crystal, symmetry, system, theory, result
SnPd8As2(1 0 0) surface, #2, thickness t = 13.4 Å, rev-vdW-DF2, density of states within about 0.2 eV of the Fermi level 0.442 states/eV per atom
CoMo2W2, #8, -, r2SCAN, density of states within about 0.2 eV of the Fermi level 0.675 states/eV per atom; spin polarisation near the Fermi level -2.64 %; largest spin moment on one atom 1.855 μB
Lu2CAt2, #164, -, rev-vdW-DF2, density of states within about 0.2 eV of the Fermi level 0.098 states/eV per atom
AlNiSc2(1 1 0) surface, #123, thickness t = 4.5 Å, PBEsol, density of states within about 0.2 eV of the Fermi level 1.243 states/eV per atom
bct Sn(1 0 1) surface, #139, thickness t = 15.4 Å, PBEsol, density of states within about 0.2 eV of the Fermi level 0.594 states/eV per atom
Pt2CoHf(1 0 0) surface, #139, thickness t = 3.9 Å, r2SCAN, density of states within about 0.2 eV of the Fermi level 0.613 states/eV per atom; spin polarisation near the Fermi level -15.08 %; largest spin moment on one atom 1.768 μB
Ga3Ni2RhZr3, #189, -, PBEsol, density of states within about 0.2 eV of the Fermi level 0.581 states/eV per atom; shear modulus (Hill average) 66.97 GPa; Young's modulus (Hill average) 176.3 GPa; elastic constant C11 257.4 GPa; elastic constant C12 102.4 GPa; elastic constant C13 135.7 GPa
Cu2NiTi(1 0 1) surface, #129, thickness t = 8.8 Å, TM, density of states within about 0.2 eV of the Fermi level 0.684 states/eV per atom
MgZr2Ir3, P4/mmm, "(110) surface, 9.3 Å film", rMS-RPBEl, density of states within about 0.2 eV of the Fermi level 0.351 states/eV per atom
Mo3ZrC2N2(0 1 0) surface, #12, thickness t = 4.4 Å, r²SCAN+SOC, density of states within about 0.2 eV of the Fermi level 0.434 states/eV per atom
WV4(0001) surface, #166, thickness t = 13.0 Å, LDA, density of states within about 0.2 eV of the Fermi level 1.484 states/eV per atom
Zr6CN2, P-31m, "(10-10) surface, 14.7 Å film", SOGGA, density of states within about 0.2 eV of the Fermi level 0.965 states/eV per atom
Pd4HfSc3(11-20) surface, #166, thickness t = 11.6 Å, HSE06, density of states within about 0.2 eV of the Fermi level 0.507 states/eV per atom
IrLi4O5, #87, -, HSE06, density of states within about 0.2 eV of the Fermi level 0.274 states/eV per atom
PdPt2Sr6(10-11) surface, #162, thickness t = 14.1 Å, TASK, density of states within about 0.2 eV of the Fermi level 0.472 states/eV per atom
Nb, Cccm, "(001) surface, 21.6 Å film", GAM, density of states within about 0.2 eV of the Fermi level 1.165 states/eV per atom
Rh2BaSb, #166, -, OFR2, density of states within about 0.2 eV of the Fermi level 0.434 states/eV per atom; mean Fermi velocity 4.039 10⁵ m/s
PtEr(1 0 0) surface, #62, thickness t = 3.5 Å, PBEsol+SOC, "density of states within about 0.2 eV of the Fermi level 4.009 states/eV per atom; largest spin moment on one atom 2.336 μB; largest orbital moment on one atom, in size 3.226 μB"
La2SbTe3(1 0 0) surface, #129, thickness t = 6.6 Å, PBEsol, density of states within about 0.2 eV of the Fermi level 0.630 states/eV per atom
Sc2SbS(10-10) surface, #166, thickness t = 9.9 Å, r²SCAN+rVV10+SOC, density of states within about 0.2 eV of the Fermi level 0.569 states/eV per atom
Ag2BaSb2(1 1 0) surface, #129, thickness t = 7.2 Å, MS0, density of states within about 0.2 eV of the Fermi level 0.547 states/eV per atom
Sc7Rh2Se2, Imm2, "(010) surface, 7.0 Å film", r2SCAN, density of states within about 0.2 eV of the Fermi level 1.072 states/eV per atom
RuSrPF, #129, -, HSE06, density of states within about 0.2 eV of the Fermi level 0.180 states/eV per atom
Pt(1 1 0) surface, #139, thickness t = 7.1 Å, LDA, density of states within about 0.2 eV of the Fermi level 1.793 states/eV per atom